Calculated properties

With r2SCAN meta-GGA, we obtain for BiMg2O4 (space group Fd-3m, cubic) a ρ_calc of 6.19 g/cc, a decomposition energy (negative if stable) of 59 meV atom⁻¹ and a cohesion energy of 4.55 eV/atom.
Calculations on SrCa3Cu (space group P21/m, monoclinic) with r2SCAN meta-GGA yield a ρ_calc of 2.32 g/cc, a decomposition energy (negative if stable) of 50 meV atom⁻¹, a cohesion energy of 2.39 eV/atom and a total density of states (TDOS) at E_F of 0.93 per eV per atom.
With r2SCAN meta-GGA, we obtain for PtBiSb (space group P213, cubic) a ρ_calc of 11.94 g/cc, a decomposition energy (negative if stable) of 12 meV atom⁻¹, a cohesion energy of 3.89 eV/atom and a total density of states (TDOS) at E_F of 0.18 per eV per atom.
With r2SCAN meta-GGA, we obtain for Sc2Zr (space group C2/m, monoclinic) a ρ_calc of 4.13 g/cc, a decomposition energy (negative if stable) of 5 meV atom⁻¹, a cohesion energy of 4.58 eV/atom and a total density of states (TDOS) at E_F of 0.81 per eV per atom.